Simulation summary

We ran DFT-r2SCAN on hexagonal AlOSc2 (P6_3/mmc) and found that its density is 3.53 g/cm³, its energy above competing phases is 105 meV/atom, its cohesive energy is 5.39 eV/atom and its states at Fermi level is 0.38 per eV per atom.

When cubic Sb4Te3Y (Pm-3m) is calculated with DFT-PBE, the density is 6.33 g/cm³, the energy above competing phases is 208 meV/atom, the cohesive energy is 3.06 eV/atom and the states at Fermi level is 0.88 per eV per atom.